Computed values

Calculations on NbPtSi2 [P4/mmm] with DFT-PBE yield a density of states within about 0.4 eV of the Fermi level of 0.527 states/eV per atom.

With DFT-PBEsol, we obtain for BaSr2Hf3O9 [P4/mmm] (remark: doubtful) a hole mass (harmonic mean over directions) of 1.266 m_e.

Calculations on Mg2SiO4 [P-3m1] (+3% biaxial strain in the (10-10) plane, other dimensions held) with rigid-ion Morse (force field) yield an energy relative to the unstrained cell of 16.79 meV/atom and a mean in-plane stress, positive in tension of 7.654 GPa.

With PBE+D3(BJ), we obtain for ZrMoS4 [P-6m2] (ε_biax = -0.8% in the (0001) plane) a lowest optical phonon at the zone centre (negative if imaginary) of 26.28 cm⁻¹.

Calculations on MnRhSb6 [C2/m] with PET-OMat-S (machine-learned potential) (remark: without LO-TO splitting) yield a highest zone-center phonon of 249 cm⁻¹.

Calculations on Al2AsSb [P3m1] (-3% biaxial strain in the (0001) plane) with DFT-PBEsol yield a volume of 24.9 Å³ per atom.

With TPSS, we obtain for a 2D sheet of BiSbS3 an ionization energy of 5.96 eV.

Calculations on Y2ScInN4 [R-3m] (ε_biax = +3% in the (10-10) plane) with PET-MAD-S 1.6+D3(BJ) (machine-learned potential) yield a volume of 13.7 Å³ per atom.

Calculations on a 2D sheet of CdMgCl4 with HSE06@PBE yield an ionization energy of 8.93 eV.

Calculations on cubic Li3Bi with DFT-PBEsol yield a bulk modulus of 30 GPa.

Calculations on NaCuFeF6 [P321] with PBE+U yield a lattice constant a of 9.074 Å and a lattice constant c of 4.937 Å.

Calculations on MgZnO2 [Fd-3m] with DFT-PBEsol yield a formation energy of -2.11 eV per atom.

With DFT-PBE, we obtain for CoCuAl2 [Cmmm] (remark: doubtful) a density of states within about 0.4 eV of the Fermi level of 0.606 states/eV per atom.

With DFT-PBE, we obtain for 1T-PdTe2 (biaxially strained by +3.6% in the (0001) plane, cell otherwise fixed) a density of states within about 0.2 eV of the Fermi level of 0.478 states/eV per atom, a mean Fermi velocity of 5.674 10⁵ m/s, an energy relative to the unstrained cell of 28.79 meV/atom and a mean in-plane stress, positive in tension of 4.576 GPa.

Calculations on Sn2SSe2Te [P3m1] with DFT (r2SCAN) (remark: doubtful: it includes the strain energy of another functional's geometry) yield a formation energy of -0.09 eV per atom.

With DFT-PBE, we obtain for Cd3ZnTe2Se2 [Cmm2] (-0.5% biaxial strain in the (010) plane) a hole mass (harmonic mean over directions) of 0.137 m_e, an energy relative to the unstrained cell of 0.453 meV/atom and a mean in-plane stress, positive in tension of -0.351 GPa.